According to AM05, PtAuSn6Bi2 in C2 (remark: doubtful: it includes the strain energy of another functional's geometry) has a ΔH$_f$ of -0.18 eV/atom.
According to PBE+U, Cs2RbFe3F9 in R-3m has a ΔH$_f$ of -2.76 eV/atom.
At the PBE+D3(BJ) level, V2SSe2 in P-3m1 shows a ΔH$_f$ of -0.39 eV/atom.
At the PBEsol level, Ta5N6 in P63/mcm shows a ΔH$_f$ of -1.33 eV/atom.
At the optB88-vdW level, AlIn$_3$Sb$_4$ in #8 (Cm order with 33% unlike pairs) (remark: doubtful: it includes the strain energy of another functional's geometry) shows a ΔH$_f$ of -0.12 eV/atom.
According to LDA, Al$_7$Cu$_4$Ni$_2$Co$_2$ in #156 (remark: doubtful: it includes the strain energy of another functional's geometry) has a ΔH$_f$ of -0.12 eV/atom.
At the LDA level, Al$_4$NAsSb$_2$ in #160 shows a ΔH$_f$ of -0.17 eV/atom.
According to PBE, C15 Ni$_2$Hf in #227 has a ΔH$_f$ of -0.48 eV/atom.
According to PBE, Cr$_3$BC$_2$ in #186 has a ΔH$_f$ of 0.31 eV/atom.
At the r²SCAN level, antiperovskite PdMn$_3$N in #221 (spins ferromagnetic) (remark: doubtful: it includes the strain energy of another functional's geometry) shows a ΔH$_f$ of -0.50 eV/atom.
At the LDA level, BiNbSe4 in P-6m2 (remark: doubtful: it includes the strain energy of another functional's geometry) shows a ΔH$_f$ of -0.36 eV/atom.
According to PBE, MnCo<sub>2</sub>GaC in No. 123 has a ΔH$_f$ of -0.10 eV/atom.
At the SevenNet-l3i5 (machine-learned potential) level, AlScY$_2$N$_4$ in #139 shows a ΔH$_f$ of -1.39 eV/atom.
According to PBE, NbMgO$_3$ in #221 has a ΔH$_f$ of -2.13 eV/atom.
In the lab, CuInTe2 (I-42d) shows a formation enthalpy of -107.1 kJ/mol. At the r2SCAN+SOC level, copper indium telluride in #166 shows a ΔH$_f$ of -0.17 eV/atom.
According to PET-OMat-S (machine-learned potential), Ni$_3$NCl$_3$ in #221 has a ΔH$_f$ of 0.06 eV/atom.